Computed values

formula & space group & method & V/N [A^3/atom] \\
\hline
Co4Ni3Pt3 & Cmmm & PET-OMat-S (machine-learned potential) & 12.4 \\
PdNiSn2 & P-3m1 & MACE-MPA-0 (machine-learned potential) & 19.2 \\
Ta3W2Mo & P2/m & PBEsol & 16.5 \\
Ni2Pd2Au3In2 & Cm & MACE-MPA-0 (machine-learned potential) & 16.3 \\